Formula & Symmetry & Functional & Remark & Energy relative to the composition-weighted average of PtPd$_{5}$As and PtPd$_{5}$P in their P4/mmm forms [meV atom⁻¹] \\
\hline
ordered PtPd$_{5}$As$_{0.5}$P$_{0.5}$ & #139 & OFR2 & doubtful: it includes the strain energy of another functional's geometry & 3.007 \\